Simulation summary

Nb2Re2S7Te in Pm, +1.5% uniaxial strain along [010], other dimensions held / HSE06+D3 / theoretical lowest direct bandgap 1.550 eV / energy difference ΔE with respect to the unstrained lattice 3.153 meV per atom / σ (uniaxial, tension positive) 3.127 GPa
Ag1 Li2 P1 Se4 in I4̄2m / HSE06 / theoretical lowest direct bandgap 2.743 eV / hole effective mass (harmonic mean over directions) 0.935 m0